{"formula": "ZrSPo", "sg": "Pnma, orthorhombic", "case": "uniaxial strain ε = +1% along [100]", "xc": "vdW-DF2", "volume [Å³/atom]": 32.1}